DFT-PBEsol gives AgS in C2/c, No. 15 a density of electronic states g(E) within roughly 0.2 eV on either side of the Fermi level of 0.358 states/eV per atom and an average v_F of 6.026 10⁵ m/s.